DFT results

Within r2SCAN meta-GGA, Au2SiS3 [Cmc21] is found to have an atomic volume of 23.9 Å³/atom.